Simulation summary

Calculations on Cd6Zn2SSe7 (P3m1, #156) ((0001) in-plane biaxial strain of +3%) with hybrid DFT (HSE06) yield a mean atomic volume of 28.1 Å^3/atom.
Calculations on Mn2CoNi9 (P-3m1) with hybrid DFT (HSE06) yield a mean atomic volume of 11.4 Å^3/atom.
Calculations on TlTeO3F (P2_1/m, #11) with r²SCAN+D3(BJ) yield a mean atomic volume of 16.9 Å^3/atom.
Calculations on MgZn3Se2Te2 (P3m1) (-1.2% biaxial strain in the (0001) plane) with DFT (LDA) yield a mean atomic volume of 24.9 Å^3/atom.
With r²SCAN+rVV10+SOC, we obtain for SnGe3Pb6 (I-4m2) a mean atomic volume of 34.5 Å^3/atom.
Calculations on Cu3BiS4 (P-43m, #215) with DFT (r2SCAN) yield a mean atomic volume of 20.2 Å^3/atom.
With MACE-MPA-0 (machine-learned potential), we obtain for TaNiSi (F-43m, #216) a mean atomic volume of 14.9 Å^3/atom.
Calculations on Ba2MnZn2As2O2 (I4/mmm, #139) ((001) in-plane biaxial strain of -1%) with DFT-PBEsol yield a mean atomic volume of 18.4 Å^3/atom.
With hybrid DFT (HSE06), we obtain for CoGa2S4 (I-4, #82) a mean atomic volume of 21.2 Å^3/atom.
Calculations on Cs2Al2Sb2S (C2/m, #12) with DFT (LDA) yield a mean atomic volume of 32.0 Å^3/atom.
Calculations on InGaAsP (R3m, #160) with GFN1-xTB (tight binding) yield a mean atomic volume of 25.1 Å^3/atom.
With rVV10, we obtain for SnWS4 (R3m) a mean atomic volume of 20.8 Å^3/atom.